crystal & system & theory & remark & result \\
\hline
β-Si$_3$N$_4$(0001) terminated with 6.0 NH$_2$/nm² and 6.0 NH/nm² & etch step (*N)2(*NH)Si(NH2) + HF(g) → (*N)(*NH)SiF(NH2) + *NH (HF breaking the Si-N back bond (to *N)), 1.50 nm² cell & r2SCAN+rVV10 & - & length of the new Si-F bond in the product 1.61 Å; length of the new N-H bond in the product 1.02 Å \\
Si(100)-(2×1), with one F on each dimer atom & etch step (*Ge)2(*SiF)SiF + F(g) → (*Ge)(*SiF)SiF2 + *Ge• (F• breaking the Si-Ge back bond, from the Si side; Ge in place of two of the site's Si neighbours), 1.18 nm² cell & r2SCAN+rVV10 & its electronic state is in doubt & length of the new Si-F bond in the product 1.59 Å \\